* As2SSe2 [R-3m]: PBEsol+D3(BJ) bulk modulus B 60 GPa
* Zr5Ag [P4/mmm]: MEAM (force field) bulk modulus B 98 GPa